{"formula": "LaTaN2O", "sg": "Fmmm", "xc": "r2SCAN", "remark": "doubtful", "direction-averaged hole mass mh (harmonic mean) [mₑ]": 0.318}
{"formula": "GaCoRuZr", "sg": "F-43m, cubic", "case": "Vac_Ga⁰, 32-atom cell, μi = μi(pure element)", "xc": "rMS-RPBEl", "remark": "doubtful: it includes the strain energy of another functional's geometry", "defect formation enthalpy ΔHf [eV]": 4.69}
{"formula": "Y6RuRh5", "sg": "Cmmm", "case": "(010) surface, 21.5 Å film", "xc": "PBEsol", "D(E) averaged from about 0.2 eV below to about 0.2 eV above EF [states/eV per atom]": 0.554}
{"formula": "LiNbO3-type ZnGeO3", "sg": "R3c", "case": "In substituting for Zn, 1 in 8", "xc": "AM05", "remark": "doubtful: it includes the strain energy of another functional's geometry", "substitution energy [eV]": 1.01}
{"formula": "chalcopyrite SnZnAs₂", "case": "Ni_Sn, 1 of 8 replaced", "xc": "PBEsol", "remark": "doubtful", "substitution energy [eV]": 1.21}
{"formula": "Ag₈Cr", "sg": "I4/mmm, tetragonal", "case": "Vac_Ag⁰ (next to 11 Ag and 1 Cr), 27-atom supercell, Cr-rich conditions", "xc": "PBEsol", "defect formation enthalpy ΔHf [eV]": 1.17}
{"formula": "Mn3Fe3Ge2", "sg": "P-6m2", "xc": "HISS", "remark": "doubtful: the cells may be in different spin or electronic states, so their differences needn't come from the stated change", "D(E) averaged from about 0.4 eV below to about 0.4 eV above EF [states/eV per atom]": 0.248, "spin polarization P close to the Fermi level [%]": -3.55, "maximum atom-resolved spin moment [μ_B]": 4.010}
{"formula": "LiNbO3-type MgTiO3", "sg": "R3c", "xc": "MACE-MPA-0+D3(BJ) (machine-learned potential)", "lowest Γ-point phonon frequency excluding acoustic modes (imaginary reported as negative) [1/cm]": 234.1}
{"formula": "AgRhF₆", "sg": "R-3, rhombohedral", "case": "Bi_Ag, 1 of 4 replaced", "xc": "PET-OMat-S (machine-learned potential)", "substitution energy [eV]": -4.55}
{"formula": "Al₄Ni₂PtIr", "sg": "I4mm, tetragonal", "xc": "r2SCAN", "atomic volume [A^3/atom]": 13.0}
{"formula": "Al₆Ga₂As₅Sb₃", "sg": "Cm, monoclinic", "case": "Asᵢ⁰, 48-atom supercell", "xc": "vdW-DF3-opt1", "calculated occupied-unoccupied gap [eV]": 0.000}
{"formula": "PtCo₂Fe", "sg": "P4mm, tetragonal", "case": "(110) surface plane, 5.6 Å thick", "xc": "PBEsol", "D(E) averaged from about 0.2 eV below to about 0.2 eV above EF [states/eV per atom]": 1.146, "spin polarization P close to the Fermi level [%]": -62.07, "maximum atom-resolved spin moment [μ_B]": 2.987}